{"formula": "orthorhombic Ba2CuS3", "sg": "No. 71", "xc": "MACE-MPA-0 (machine-learned potential)", "G_Hill [GPa]": 23.23, "VRH-averaged elastic modulus E [GPa]": 60.10, "Hill-averaged Poisson ratio": 0.293, "longitudinal sound velocity v_l (polycrystalline) [km/s]": 4.274, "transverse acoustic velocity v_T in polycrystalline form [km/s]": 2.310, "Debye temperature from elastic constants [K]": 254.0}